Calculated properties

| Compound | Symmetry | System | Functional | Calculated largest spacing between adjacent energy levels near the Fermi level [eV] | Calculated gap between the highest occupied and lowest unoccupied levels [eV] |
|---|---|---|---|---|---|
| Cd₅Mg₃S₆Se₂ | Cm, No. 8 | neutral S vacancy (site 3 of 6), 32-atom cell | LDA | 1.423 | 1.423 |